formula & space group & system & functional & remark & electron affinity [eV] \\
\hline
monoclinic P₆Si₄Sr₃ & P2₁/m, #11 & (001) facet, 2 P termination above Sr, from the bulk band edges & r²SCAN & - & 3.86 \\
tetragonal GeSi₃ & P-4m2, #115 & (100) facet, 2 Si termination above GeSi, from the bulk band edges & r²SCAN & - & 4.65 \\
trigonal dysprosia & P-3m1, #164 & (10-11) facet, half a plane of O termination above Dy, from the bulk band edges & r²SCAN & 4f levels left out & 1.52 \\
orthorhombic Ba₂HgS₃ & Pnma, #62 & (101) facet, Hg termination above 2 S, from the bulk band edges & HSE & - & 3.46 \\
tetragonal GaNb₂Rh₂Sb & I-42d, #122 & (001) facet, half a plane of Rh termination above Nb₂GaSb, from the bulk band edges & HSE & - & 3.60 \\
tetragonal Ga₂MgN₄Si & I-42m, #121 & (110) facet, N termination above 2 Ga, from the bulk band edges & r²SCAN & - & 3.21 \\
orthorhombic germanium difluoride & Pnma, #62 & (110) facet, Ge termination above F, from the bulk band edges & HSE & - & 2.37 \\
KAl2(PO4)2(OH)·4H2O & Pba2 & (010) surface, ending in O over H, O (out of OH), H (out of OH) and O, from the bulk band edges & HSE & - & 1.26 \\
rhombohedral Ag₆BaF₁₂ & R-3m, #166 & (0001) facet, Ag6BaF12 termination above Ag6BaF12, from the bulk band edges & r²SCAN & - & 5.81 \\
orthorhombic selenium monosulfide & Fddd, #70 & (133) facet, SeS termination above SeS and SeS, from the bulk band edges & r2SCAN+rVV10 & - & 3.94 \\
LiLa2HO3 & Immm & (011) surface, ending in O over La, from the bulk band edges & r²SCAN & - & 1.96 \\
ordered inverse spinel magnesium orthotitanate & - & (001) facet, half a plane of Mg termination above O, from the bulk band edges & HSE & - & 2.00 \\
SrHfO3 & Pnma & (010) surface, ending in O over Hf, from the bulk band edges & r²SCAN & - & 1.29 \\
tetragonal Cd₂Hg₂MgSe₅ & I-4m2, #119 & (001) facet, half a plane of Hg termination above Se and Cd, from the bulk band edges & r2SCAN+rVV10 & - & 5.06 \\
orthorhombic CaCu₂O₄ & Pmna, #53 & (010) facet, half a plane of O termination above Cu, from the bulk band edges & HSE & - & 7.23 \\
zinc-blende GeSi & F-43m & (100) surface, ending in Ge over Si, from the bulk band edges & HSE & - & 3.93 \\
monoclinic LaO₉Ta₃ & C2/m, #12 & (001) facet, La₂O₃ termination above 6 O, from the bulk band edges & r²SCAN & - & 1.84 \\
orthorhombic Ba₂Lu₂O₅ & Ima2, #46 & (110) facet, half a plane of Lu termination above BaO, from the bulk band edges & r²SCAN & - & 0.35 \\
orthorhombic AsO₅P & P2₁2₁2₁, #19 & (011) facet, O termination above O, P and 2 O, from the bulk band edges & HSE & - & 5.23 \\
sulvanite-type copper tantalum telluride & - & (100) facet, half a plane of Cu termination above 2 Te, from the bulk band edges & r2SCAN+rVV10 & - & 3.27 \\
tetragonal lanthanum arsenate & I4₁/a, #88 & (101) facet, La termination above O, from the bulk band edges & r²SCAN & - & 0.95 \\
CuMg2O3 & C2/m & (201) surface, ending in O over CuMg2O, from the bulk band edges & HSE & - & 2.29 \\
rhombohedral F₆LiRh & R-3, #148 & (10-14) facet, F termination above F, from the bulk band edges & r²SCAN & - & 8.20 \\
orthorhombic Mg₃O₄Zn & Pmmm, #47 & (102) facet, Mg3O4Zn termination above Mg3O4Zn, from the bulk band edges & HSE & - & 0.84 \\